Simulation summary

Task: estimate the Meep, on r²SCAN with the gap of HSE06 result for Bi$_4$W$_2$O$_{11}$Te [P2/c] (gap: HSE06, wavelength: 248, period: 100, width: 30, height: 150).
Answer: wire-grid extinction ratio at 248 nm 46.0 dB and wire-grid transmittance at 248 nm 39 %

Q: What does an index that was given by hand give for Ta$_3$N [R$\bar{3}$c] (gap: HSE06, wavelength: 248, period: 100, width: 30, height: 150) (remark: with an index that was given by hand)?
A: The wire-grid extinction ratio at 248 nm is 45.1 dB, the wire-grid transmittance at 248 nm is 40 %, the film's refractive index n at 248 nm is 2.90 and the film's extinction coefficient k at 248 nm is 1.85.

Q: What does Meep, on r²SCAN with the gap of HSE06 give for SrCaTe$_2$ [R$\bar{3}$m]?
A: The wire-grid extinction ratio at 248 nm is 41.8 dB and the wire-grid transmittance at 248 nm is 41 %.

Task: estimate the Meep, on r²SCAN+D4 result for trigonal Ge$_2$Sb$_2$Te$_5$.
Answer: wire-grid extinction ratio at 248 nm 16.2 dB and wire-grid transmittance at 248 nm 42 %

Task: estimate the Meep, on r²SCAN+U with the gap of HSE06 result for TaV$_3$O$_{10}$ [P1].
Answer: wire-grid extinction ratio at 248 nm 53.6 dB and wire-grid transmittance at 248 nm 41 %

Q: What does Meep, on r²SCAN+rVV10 give for VCrB$_8$ [P2/m]?
A: The wire-grid extinction ratio at 248 nm is 37.0 dB and the wire-grid transmittance at 248 nm is 43 %.

Task: estimate the Meep, on r²SCAN with the gap of HSE06 result for Cu3InTe2I2 [P-4m2].
Answer: wire-grid extinction ratio at 248 nm 64.1 dB and wire-grid transmittance at 248 nm 41 %

Task: estimate the Meep, on r²SCAN with the gap of HSE06 result for TlBiO2 [Pbcm].
Answer: wire-grid extinction ratio at 248 nm 39.8 dB and wire-grid transmittance at 248 nm 43 %

Task: estimate the Meep, on r²SCAN with the gap of HSE06 result for SrMgPF [P4/nmm].
Answer: wire-grid extinction ratio at 248 nm 42.4 dB and wire-grid transmittance at 248 nm 40 %

Q: What does Meep, on r²SCAN with the gap of G0W0 from r²SCAN give for BiAuO$_2$ [P2$_1$/m] (gap: G0W0, wavelength: 248, period: 100, width: 30, height: 150)?
A: The wire-grid extinction ratio at 248 nm is 42.8 dB and the wire-grid transmittance at 248 nm is 40 %.

Q: What does Meep, on r²SCAN give for Ba4Pb2Ti4SnNb4O24 [P-42m] (remark: a lower bound)?
A: The wire-grid extinction ratio at 248 nm is 66.1 dB.

Q: What does Meep, on r²SCAN with the gap of HSE06 give for Ba3Bi2O6 [I4/mmm]?
A: The wire-grid extinction ratio at 248 nm is 17.3 dB and the wire-grid transmittance at 248 nm is 55 %.

Q: What does Meep, on r²SCAN+U with the gap of HSE06 give for CuCoO2 [P63/mmc]?
A: The wire-grid extinction ratio at 248 nm is 48.4 dB and the wire-grid transmittance at 248 nm is 39 %.

Task: estimate the an index that was given by hand result for W$_2$MoB$_3$ [Cmcm] (gap: HSE06, wavelength: 248, period: 100, width: 30, height: 150) (remark: with an index that was given by hand).
Answer: wire-grid extinction ratio at 248 nm 42.7 dB, wire-grid transmittance at 248 nm 41 %, film's refractive index n at 248 nm 2.82 and film's extinction coefficient k at 248 nm 1.95

Q: What does Meep, on r²SCAN with the gap of HSE06 give for Ga$_{22}$O$_5$Se$_{23}$ [Cm] (gap: HSE06, wavelength: 248, period: 100, width: 30, height: 150)?
A: The wire-grid extinction ratio at 248 nm is 44.9 dB and the wire-grid transmittance at 248 nm is 38 %.

Q: What does Meep, on r²SCAN give for Zr3Al3C5 [P63/mmc]?
A: The wire-grid extinction ratio at 248 nm is 52.0 dB and the wire-grid transmittance at 248 nm is 41 %.

Task: estimate the Meep, on r²SCAN+U result for Mn$_5$Ti$_3$Ge$_2$O$_{20}$ [P2/m] (gap: own, wavelength: 248, period: 100, width: 30, height: 150).
Answer: wire-grid extinction ratio at 248 nm 28.0 dB and wire-grid transmittance at 248 nm 44 %

Q: What does Meep, on r²SCAN+D4 give for TiTe$_5$ [Cmcm]?
A: The wire-grid extinction ratio at 248 nm is 17.6 dB and the wire-grid transmittance at 248 nm is 41 %.

Q: What does Meep, on r²SCAN give for MgNb$_2$N$_3$ [P6$_3$/mcm] (gap: HSE06, wavelength: 248, period: 100, width: 27, height: 150)?
A: The wire-grid extinction ratio at 248 nm is 43.9 dB and the wire-grid transmittance at 248 nm is 50 %.

Task: estimate the Meep, on r²SCAN with the gap of G0W0 from r²SCAN result for LiZr$_3$TaN$_6$ [C2] (gap: G0W0, wavelength: 248, period: 100, width: 30, height: 150).
Answer: wire-grid extinction ratio at 248 nm 52.5 dB and wire-grid transmittance at 248 nm 41 %

Task: estimate the Meep, on r²SCAN+rVV10 result for YPt$_2$CdBi$_2$ [I$\bar{4}$2d].
Answer: wire-grid extinction ratio at 248 nm 32.4 dB and wire-grid transmittance at 248 nm 44 %

Q: What does Meep, on r²SCAN with the gap of VASP's r²SCAN give for BaBi$_3$O$_4$SeI [Pmn2$_1$] (gap: own, wavelength: 248, period: 100, width: 30, height: 150)?
A: The wire-grid extinction ratio at 248 nm is 38.1 dB and the wire-grid transmittance at 248 nm is 44 %.

Task: estimate the Meep, on r²SCAN result for ScHfCN [P4/mmm].
Answer: wire-grid extinction ratio at 248 nm 35.3 dB and wire-grid transmittance at 248 nm 44 %

Task: estimate the Meep, on r²SCAN+D4 with the gap of HSE06 result for Li$_4$Cu$_2$Te$_3$ [P$\bar{3}$m1].
Answer: wire-grid extinction ratio at 248 nm 39.5 dB and wire-grid transmittance at 248 nm 40 %